Calculated properties

interstitial O near the SiO₂/4H-SiC interfaces on both polar faces, 2.2 Å into the 4H-SiC from interface 2, the C face, (000-1), of 4H-SiC against SiO2, bonded to 3 Si at charge +2, bonded to 1 C + 2 Si at charge -2 | HSE06 (remark: one site in one model; shallow levels aren't counted; includes a wider rearrangement of the stack; involves a charge that breaks a bond of the interface's own; the defect moves or rebonds away from this site; its depth differs with its charge) | trap charge state in equilibrium with EF at Ev of 4H-SiC: 2 e | q(EF = EC), 4H-SiC: -2 e